First-principles data

1. gaseous ZrClBr, name: bromochlorozirconium: CCSD(T)//ωB97X-D3(BJ) (remark: not checked against measurements) adiabatic ionisation potential (AIP) 7.22 eV, vertical EA 1.50 eV
2. elementary step OH* + * → H* + O* on Ir(111) with 9.7 O/nm² pre-adsorbed, 1.03 nm² surface supercell: RPBE//rev-vdW-DF2 (remark: the barrier may be too high, as the path starts above the reactants' lowest state; the layer rearranges into a higher form than its reference, and a lower one may exist; the search may have missed a lower arrangement of the layer) transition-state energy relative to that on the clean surface, both referenced to the gas phase 1.34 eV